Calculated properties

HISS predicts that Ta on In's site in zinc-blende InP (F-43m) (net spin 0 μB at charge +2 and 1 μB at charge +1) (remark: this method missed its lab check) has a (2+/+) charge transition level above the VBM of 0.57 eV and a (2+/+) charge transition level below the CBM of 1.16 eV.
DD-r2SCAN predicts that a C-for-Al substitution neighboring a Cl-for-O substitution in corundum (aluminum(III) oxide) (in its lowest form at each charge) (remark: not checked against measurements) has a (2+/+) charge transition level above the VBM of 4.91 eV, a pressure coefficient of ε(+2/+1) − E_V of -24 meV/GPa and a pressure coefficient of the energy separation from the (+2/+1) level up to the CBM of 74 meV/GPa.
G0W0 from r2SCAN + r2SCAN+rVV10 relaxation energies predicts that a C-for-Al substitution in Al2SbAs (P-4m2, No. 115) (an ordered alloy) (remark: spin-orbit coupling matters here, and is left out; not converged with the cell's size; not checked against measurements) has a (+/0) charge transition level above the VBM of 0.98 eV.
DD-r2SCAN predicts that a P-for-C substitution neighboring a C-site vacancy in 4H-carborundum (P6_3mc, No. 186) (on the hexagonal site of C and the quasi-cubic site of C, net spin 0 μB at charge +1 and 1 μB at charge 0) (remark: one charge is never the lowest (negative U)) has a (+/0) charge transition level above the VBM of 2.36 eV and a (+/0) charge transition level below the CBM of 1.14 eV.
HSE gives a Ti-for-Ta substitution in B-ditantalum pentoxide (C2/c, No. 15) (remark: less sure for a partly filled d or f shell; the host's gap is unsure; this method missed its lab check) a (+/-) charge transition level above the VBM of 1.10 eV and a (+/-) charge transition level below the CBM of 3.65 eV.
HSE gives F on O's site in HfSiO4 (I41/amd) (net spin 1 μB at charge 0 and 0 μB at charge -1) (remark: one charge is never the lowest (negative U)) a (0/-) charge transition level above the VBM of 4.74 eV and a (0/-) charge transition level below the CBM of 2.50 eV.
DD-r2SCAN gives an Al-for-Ga substitution neighboring a Ga-site vacancy in gallium mononitride (GaN) (net spin 2 μB at charge -1 and 1 μB at charge -2) a (-/2-) charge transition level above the VBM of 2.09 eV and a (-/2-) charge transition level below the CBM of 1.60 eV.
DD-RSH-CAM predicts that a Gd-for-Ba substitution in tetragonal barium metatitanate (remark: the perfect host is probably unstable at 0 K; this method missed its lab check; 4f levels left out) has a (+/0) charge transition level above the VBM of 3.67 eV and a (+/0) charge transition level below the CBM of 0.65 eV.
HSE predicts that a N-for-O substitution neighboring a Ta-for-Hf substitution in monoclinic hafnium(IV) oxide (P2_1/c, No. 14) (on the O site with 3 Hf neighbours at a mean 2.08 Å, net spin 1 μB at charge +3 and 0 μB at charge +2, in a metastable form at charge +3) (remark: one charge is never the lowest (negative U); the pair isn't bound at some charges) has a (3+/2+) charge transition level above the VBM of 1.31 eV and a (3+/2+) charge transition level below the CBM of 4.41 eV.
r²SCAN predicts that a Hf-for-Al substitution neighboring a H interstitial in aluminium nitride (AlN) (in its lowest form at each charge) (remark: not checked against measurements) has a (0/-) charge transition level above the VBM of 4.81 eV, a pressure coefficient of ε(0/-1) − E_V of 14 meV/GPa and a pressure coefficient of the energy separation from the (0/-1) level up to the CBM of 28 meV/GPa.
G0W0 from r2SCAN + r2SCAN relaxation energies predicts that a Ta interstitial in zinc-blende ZnS (remark: a lower state may be missing; spin-orbit coupling matters here, and is left out; less sure for a partly filled d or f shell; a charge may not be stable; an unsure finite-size correction; the host's gap may be too narrow; not converged with the cell's size; not checked against measurements) has a (5+/4+) charge transition level above the VBM of 0.44 eV.
dielectric-dependent range-separated hybrid r2SCAN gives adjacent substitutional niobium (on the tungsten site) and phosphorus (on the sulfur site) in free-standing monolayer 2H-WS2 (remark: depends on the cell's size; a charge is only barely stable; such values missed their lab check) a (+/0) charge transition level above the VBM of 0.12 eV, a (+/0) charge transition level below the CBM of 2.81 eV and a CTL (+1/0) w.r.t. vacuum of -6.32 eV.